Computed values

[r²SCAN] CuCo8Hf3 in R3m, neutral vacant hafnium site (Va(Hf)), Wyckoff position 3a at (0, 0, 0.51), Hf-rich limit: formation energy = 2.67 eV
[r2SCAN+rVV10] CuP15 in P-1, (-111)-oriented surface, P-terminated, with P, CuP, P, P and 6 P beneath, from the bulk band edges: ionization potential = 5.28 eV
[HSE] ZnSr2P2 in Ibam, antisite zinc on the phosphorus sublattice (Zn(P)) (remark: further charges may be stable): transition level above valence band (+3/+2) = 0.09 eV, transition level below conduction band (+3/+2) = 1.31 eV, transition level above valence band (+2/+1) = 0.43 eV, transition level below conduction band (+2/+1) = 0.97 eV, transition level above valence band (+1/0) = 0.98 eV, transition level below conduction band (+1/0) = 0.42 eV
[r²SCAN] Ag2SrSi2 in I4/mmm, (112)-oriented surface, Si-terminated, with SrAg2 beneath: tensile surface stress averaged over directions = 0.2 N/m